crystal; system; functional; remark; Gibbs energy rise at 25 °C (between the two points that set ωB97M-V's barrier) [kJ/mol]
the aqueous cleavage of the Si-O bond of Si(OH)3-OSiH3 (a cluster model of SiO2) by water (helped by H2PO4⁻); 3 further explicit waters, etchant at 1 mol/L, associative path; B3LYP-D4/C-PCM; this method missed its lab check; 57.7
aqueous cleavage of the Si-O bond of SiF3-OSi(OH)3 (a cluster model of SiO2) by water (helped by NH4⁺); 3 extra explicit H2O, [etchant] = 1 M, associative pathway; B3LYP-D4/C-PCM; this method missed its lab check; 33.8
Si–O scission in Si(OH)2F-OH by HF2⁻(aq); 3 extra explicit H2O, [etchant] = 1 M, associative pathway; B3LYP-D4/C-PCM; this method missed its lab check; 33.8
the aqueous cleavage of the Zn-O bond of Zn(OH)(H2O)2-OZn(OH)(H2O)2 (a cluster model of an oxide of In, Ga, Zn or Sn, such as IGZO or ITO) by HF with H3O⁺; 3 further explicit waters, etchant at 1 mol/L, its parts already together, a path on which the metal first binds the new group; B3LYP-D4/C-PCM; "this method missed its lab check; the metal has fewer neighbors than in many solids, so may react far more easily than its film; the metal may hold too few waters; ωB97M-V's barriers on metals are below measured ones; forms with a further bridge, which can be much lower, were left out"; 31.0
the aqueous cleavage of the Si-Si bond of SiH(SiH3)2-SiH3 (a cluster model of silicon) by water (helped by ethylenediamine); 3 further explicit waters, etchant at 1 mol/L, associative path; B3LYP-D4/C-PCM; this method missed its lab check; 71.0
cleavage of the Sn–O bond by aqueous OH⁻ in the Sn(OH)2F-OSn(OH)3 cluster model of SnO2; hydrolysis reaction, 3 additional explicit waters, etchant concentration 1 mol/L; B3LYP-D4/C-PCM; "this method missed its lab check; the metal has fewer neighbors than in many solids, so may react far more easily than its film; the metal may hold too few waters; ωB97M-V's barriers on metals are below measured ones; forms with a further bridge, which can be much lower, were left out"; 46.6
the aqueous cleavage of the In-O bond of In(OH)2(H2O)-OIn(OH)2(H2O) (a cluster model of In2O3) by H3PO4; 3 further explicit waters, etchant at 1 mol/L, a path on which the metal first binds the new group; B3LYP-D4/C-PCM; "this method missed its lab check; the metal has fewer neighbors than in many solids, so may react far more easily than its film; the metal may hold too few waters; ωB97M-V's barriers on metals are below measured ones; forms with a further bridge, which can be much lower, were left out"; 31.5
water attack on cluster-modeled GaP (Ga(OH)2(H2O)-PH2) with Ga-P bond rupture in aqueous solution; hydrolysis in pure water, 4 additional explicit water molecules; B3LYP-D4/C-PCM; "this method missed its lab check; the metal has fewer neighbors than in many solids, so may react far more easily than its film; the metal may hold too few waters; ωB97M-V's barriers on metals are below measured ones"; 64.6